formula; symmetry; system; method; remark; result
Ta2Ru(110) surface; #123; 4.5 Å thick film; HSE06; -; electron work function 4.5 eV
NbSn2PtS8; #10; ultrathin sheet, 2L; rVV10; doubtful; electron work function 5.8 eV
Pd2AgCuIn; R3m; neutral Ag vacancy, 35-atom cell; HSE06; -; near-Fermi-level density of states (DOS, window half-width ≈ 0.4 eV) 0.338 states/eV per atom
Ti4CoAg; P4/mmm; (110) surface, 8.3 Å film; r²SCAN; -; surface energy per unit area 2.0 J m⁻²
Ti2NbSn; #123; Hf dopant on a Ti site (HfTi), 1 out of 16; r²SCAN; -; "lattice parameter along the a axis 4.445 Å; lattice constant c 3.648 Å; mean dopant–neighbour distance over the 12 closest atoms 2.995 Å; ΔV_atom/V_atom 0.935 %"
Nb9AlB17; #8; intermediate pair configuration; SevenNet-0 (machine-learned potential); -; pair interaction energy E_int (negative values indicate attraction) -0.616 eV
Fe12SiGe3; Pm-3m; -; PBEsol; -; formation energy per atom -0.2 eV/atom
Ni6Sn7Bi; #6; Ga dopant on a Sn site (GaSn) (site 5 of 7), 1 out of 14; HSE12; -; near-Fermi-level density of states (DOS, window half-width ≈ 0.4 eV) 0.287 states/eV per atom
In3Ga4AsSb6; #8; neutral Ga vacancy defect (VGa) (site 3 of 4), calculated in a cell of 42 atoms; HSE06; -; calculated electronic gap between occupied and empty levels 0.000 eV
Co3PdNi; #63; -; SevenNet-0 (machine-learned potential); -; atomic volume 12 A^3/atom
Ga2Si2O7; P21/c; (010) surface, 14.1 Å film; BEEF-vdW; -; conduction band minimum below the vacuum level 5.2 eV
CsZnInCl6; #149; -; PET-OMat-S (machine-learned potential); without LO-TO splitting; highest phonon wavenumber at q = 0 (without LO–TO splitting) 258 cm-1
In3GaAl2N6(100) surface; #5; 14.9 Å thick film; r²SCAN+D3(BJ); -; E_vac − E_VBM 5.4 eV
WCoPt(110) surface; #44; 10.9 Å thick film; r²SCAN; -; electron work function 5.2 eV
In9Sn2Bi; #123; neutral antisite Sn on the In sublattice (SnIn) (site 1 of 4), 24-atom cell, chemical potentials of the pure elements; HSE06; doubtful: it includes the strain energy of another functional's geometry; defect formation enthalpy ΔH_f 0.2 eV
Zr4InGeN2(11-20) surface; #187; 4.9 Å thick film; HISS; doubtful: it includes the strain energy of another functional's geometry; surface energy per unit area 1.8 J m⁻²
IrCo5; Cm; -; HSE06; -; "near-Fermi-level density of states (DOS, window half-width ≈ 0.2 eV) 0.318 states/eV per atom; spin polarisation of the electronic states near the Fermi level -16.74 %; max. atomic spin moment m_s 2.085 μ_B"
MgGa5O8; #216; -; HSE06; doubtful: it includes the strain energy of another functional's geometry; formation energy per atom -2.0 eV/atom
Al5PSb4; #82; -; SevenNet-0 (machine-learned potential); -; "single-crystal elastic constant C44 24.22 GPa; Poisson's ratio (Voigt–Reuss–Hill average) 0.346; Vickers hardness (empirical model) 2.901 GPa; longitudinal sound velocity v_l (polycrystalline) 4.581 km/s; polycrystalline transverse sound velocity 2.223 km/s; Debye temperature (elastic) 245.2 K"
Ti2SiGe3; #21; neutral antisite Ge on the Si sublattice (GeSi), 36-atom cell, chemical potentials of the pure elements; r²SCAN; -; defect formation enthalpy ΔH_f 0.1 eV
B4AsP3; #215; -; RPA@r²SCAN; -; formation energy per atom -0.4 eV/atom
Tl5In3Zr2Te8; P1; -; MACE-MPA-0 (machine-learned potential); -; "G_Hill 7.44 GPa; VRH Young's modulus 18.56 GPa; highest Γ-point phonon frequency of the simulation cell 134.1 cm-1; Poisson's ratio (Voigt–Reuss–Hill average) 0.247; longitudinal sound velocity v_l (polycrystalline) 1.802 km/s; polycrystalline transverse sound velocity 1.044 km/s"
Ge3N4; P31c; Mn substituting for Ge (site 2 of 2), 1 in 12; HSE06; -; energy of substitution 1.8 eV
RuIr3; #139; Co dopant on an Ir site (CoIr) (site 2 of 2), 1 out of 24; PBEsol; doubtful; energy of substitution 0.3 eV